First-principles data

## Zr-Co-Ru compound Zr2Co3Ru [R-3m]
r2SCAN+SOC results
magnetocrystalline anisotropy K: -0.56 MJ/m³
magneto-crystalline anisotropy energy E_MCA: -0.10 meV per magnetic atom

## Mg2Co12P7 (magnesium cobalt phosphide) [P-6]
r2SCAN+SOC results
magnetocrystalline anisotropy K: 0.17 MJ/m³
magneto-crystalline anisotropy energy E_MCA: 0.085 meV per magnetic atom
μ₀H_a: 2.2 T
magnetic hardness parameter: 2.31
theoretical limit of the magnetic energy product (BH)_max: 8 kJ/m³

## V-Zn compound V2Zn3 [I4/mmm]
r2SCAN+SOC results
magnetocrystalline anisotropy K: 0.0076 MJ/m³
magneto-crystalline anisotropy energy E_MCA: 0.0016 meV per magnetic atom

## Ni-Pt compound NiPt [P2/m]
r2SCAN+SOC results
magnetocrystalline anisotropy K: 1.80 MJ/m³
magneto-crystalline anisotropy energy E_MCA: 0.30 meV per magnetic atom
μ₀H_a: 8.5 T
magnetic hardness parameter: 2.83
theoretical limit of the magnetic energy product (BH)_max: 56 kJ/m³

## Fe-Zn-Al compound Fe5Zn2Al [I4/mmm]
r2SCAN+SOC results
magnetocrystalline anisotropy K: -1.05 MJ/m³
magneto-crystalline anisotropy energy E_MCA: -0.13 meV per magnetic atom

## V-Cr-Rh compound V6CrRh [Cmmm]
r2SCAN+SOC results
magnetocrystalline anisotropy K: 0.069 MJ/m³

## Ni-Ru-Rh compound NiRuRh4 [Pmmm]
r2SCAN+SOC results
magnetocrystalline anisotropy K: 0.61 MJ/m³
magneto-crystalline anisotropy energy E_MCA: 0.10 meV per magnetic atom

## Ni-Rh compound Ni8Rh [I4/mmm]
r2SCAN+SOC results
magnetocrystalline anisotropy K: 0.37 MJ/m³
magneto-crystalline anisotropy energy E_MCA: 0.025 meV per magnetic atom
μ₀H_a: 1.1 T
magnetic hardness parameter: 0.81
theoretical limit of the magnetic energy product (BH)_max: 139 kJ/m³

## Nb-Fe-Zn compound Nb4Fe5Zn [P4/mmm]
r2SCAN+SOC results
magnetocrystalline anisotropy K: 0.19 MJ/m³
magneto-crystalline anisotropy energy E_MCA: 0.033 meV per magnetic atom

## Li2InVF6 (lithium indium vanadium fluoride) [P1]
r2SCAN+SOC results
magnetocrystalline anisotropy K: 0.0026 MJ/m³
magneto-crystalline anisotropy energy E_MCA: 0.0023 meV per magnetic atom

## Ru2O5 (ruthenium oxide) [C2/m]
r2SCAN+SOC results
magnetocrystalline anisotropy K: 2.56 MJ/m³
magneto-crystalline anisotropy energy E_MCA: 0.70 meV per magnetic atom

## Hf-Co-Ga compound Hf4CoGa [P4/mcc]
r2SCAN+SOC results
magnetocrystalline anisotropy K: -0.043 MJ/m³
magneto-crystalline anisotropy energy E_MCA: -0.031 meV per magnetic atom

## Ni-Rh-Pd compound NiRhPd14 [Amm2]
r2SCAN+SOC results
magnetocrystalline anisotropy K: 0.79 MJ/m³
magneto-crystalline anisotropy energy E_MCA: 0.58 meV per magnetic atom
μ₀H_a: 4.9 T
magnetic hardness parameter: 2.47
theoretical limit of the magnetic energy product (BH)_max: 32 kJ/m³

## YFeSi (yttrium iron silicide) [P-62m]
r2SCAN+SOC results
magnetocrystalline anisotropy K: 0.13 MJ/m³
magneto-crystalline anisotropy energy E_MCA: 0.044 meV per magnetic atom

## Mn6FeCo5 [Immm]
r2SCAN+SOC results
magnetocrystalline anisotropy K: 0.028 MJ/m³
magneto-crystalline anisotropy energy E_MCA: 0.0021 meV per magnetic atom

## Co8Ir [I4/mmm]
r2SCAN+SOC results
magnetocrystalline anisotropy K: -1.50 MJ/m³
magneto-crystalline anisotropy energy E_MCA: -0.12 meV per magnetic atom

## MgMnZrS4 (magnesium manganese zirconium sulfide) [Imma]
r2SCAN+SOC results
magnetocrystalline anisotropy K: 0.0017 MJ/m³
magneto-crystalline anisotropy energy E_MCA: 0.0016 meV per magnetic atom

## Mn-Ni-Al compound MnNi4Al [C2/m]
r2SCAN+SOC results
magnetocrystalline anisotropy K: 0.54 MJ/m³
magneto-crystalline anisotropy energy E_MCA: 0.23 meV per magnetic atom

## Fe-Pd-Cu compound FePd3Cu2 [P4/mmm]
r2SCAN+SOC results
magnetocrystalline anisotropy K: 0.15 MJ/m³
magneto-crystalline anisotropy energy E_MCA: 0.073 meV per magnetic atom
μ₀H_a: 0.64 T
magnetic hardness parameter: 0.75
theoretical limit of the magnetic energy product (BH)_max: 65 kJ/m³

## Mg2FeNbO6 (magnesium iron niobium oxide) [R3]
r2SCAN+SOC results
magnetocrystalline anisotropy K: -0.12 MJ/m³
magneto-crystalline anisotropy energy E_MCA: -0.079 meV per magnetic atom

## Pd2NiGa [Fmmm]
r2SCAN+SOC results
magnetocrystalline anisotropy K: 0.11 MJ/m³
magneto-crystalline anisotropy energy E_MCA: 0.038 meV per magnetic atom

## Ti-V-Ga compound Ti3V3Ga2 [Pmm2]
r2SCAN+SOC results
magnetocrystalline anisotropy K: 0.025 MJ/m³
magneto-crystalline anisotropy energy E_MCA: 0.0064 meV per magnetic atom

## Sc-Ni-Pd compound Sc3Ni8Pd [R3m]
r2SCAN+SOC results
magnetocrystalline anisotropy K: -0.028 MJ/m³
magneto-crystalline anisotropy energy E_MCA: -0.0034 meV per magnetic atom

## Ta-V-Mn compound TaV5Mn6 [Cmmm]
r2SCAN+SOC results
magnetocrystalline anisotropy K: 0.12 MJ/m³
magneto-crystalline anisotropy energy E_MCA: 0.011 meV per magnetic atom

## V2S [P4/nmm]
r2SCAN+SOC results
magnetocrystalline anisotropy K: -0.13 MJ/m³
magneto-crystalline anisotropy energy E_MCA: -0.017 meV per magnetic atom

## MgZn2MnO4 [I-42m]
r2SCAN+SOC results
magnetocrystalline anisotropy K: 0.0011 MJ/m³
magneto-crystalline anisotropy energy E_MCA: 0.0006 meV per magnetic atom

## MnBF5 [C2/c]
r2SCAN+SOC results
magnetocrystalline anisotropy K: 0.0014 MJ/m³
magneto-crystalline anisotropy energy E_MCA: 0.0008 meV per magnetic atom

## CrNiPt2 [P4/mmm]
r2SCAN+SOC results
magnetocrystalline anisotropy K: -12.6 MJ/m³
magneto-crystalline anisotropy energy E_MCA: -2.1 meV per magnetic atom

## CrNbO4 (chromium niobium oxide) [C2/m]
r2SCAN+SOC results
magnetocrystalline anisotropy K: 0.097 MJ/m³
magneto-crystalline anisotropy energy E_MCA: 0.046 meV per magnetic atom

## Ag3FeAs2O8 [C2/m]
r2SCAN+SOC results
magnetocrystalline anisotropy K: 0.042 MJ/m³
magneto-crystalline anisotropy energy E_MCA: 0.047 meV per magnetic atom

## CrVSe3 (chromium vanadium selenide) [R-3]
r2SCAN+SOC results
magnetocrystalline anisotropy K: -0.30 MJ/m³
magneto-crystalline anisotropy energy E_MCA: -0.095 meV per magnetic atom

## Zr-Mn-Ru compound Zr2Mn3Ru [P63/mmc]
r2SCAN+SOC results
magnetocrystalline anisotropy K: 0.13 MJ/m³
magneto-crystalline anisotropy energy E_MCA: 0.026 meV per magnetic atom